DFT results

Within PBEsol, Ti2TaAuHgC2 in P2/m is found to have a density of 11.98 g/cm3, an energy relative to competing phases of -14 meV atom⁻¹ and a D(E_F) of 0.45 per eV per atom.
Cu4P11Si in P-4, #81 was studied in r²SCAN, where its density equals 3.75 g/cm3, its energy relative to competing phases equals 56 meV atom⁻¹, its E_coh equals 3.72 eV per atom and its D(E_F) equals 0.36 per eV per atom.
MgN2O2PY in Pnma, #62 was studied in r²SCAN, where its density equals 3.98 g/cm3, its energy relative to competing phases equals 110 meV atom⁻¹ and its E_coh equals 5.68 eV per atom.
AlLi4Mg2Mn2O12Sc3 in C2, #5 was studied in r2SCAN+U, where its density equals 3.85 g/cm3 and its energy relative to competing phases equals 40 meV atom⁻¹.
Within r²SCAN, B4C4CaU in P4/mnc, #128 is found to have a density of 5.79 g/cm3, an energy relative to competing phases of 37 meV atom⁻¹, an E_coh of 6.66 eV per atom and a D(E_F) of 0.11 per eV per atom.
NbS2Sn in R-3m, #166 was studied in r2SCAN+rVV10, where its density equals 5.44 g/cm3, its energy relative to competing phases equals 124 meV atom⁻¹, its E_coh equals 4.99 eV per atom and its D(E_F) equals 0.41 per eV per atom. When NbS2Sn (P63/mmc) is measured, the density is 5.51 g/cm³ (X-ray density, X-ray powder diffraction).
Within r²SCAN, Al4CaN6Si in P2_1, #4 is found to have a density of 3.24 g/cm3, an energy relative to competing phases of 88 meV atom⁻¹ and an E_coh of 5.64 eV per atom.
CuMnP2S6 in C2 was studied in r2SCAN+rVV10, where its density equals 3.14 g/cm3, its energy relative to competing phases equals 25 meV atom⁻¹ and its E_coh equals 3.78 eV per atom.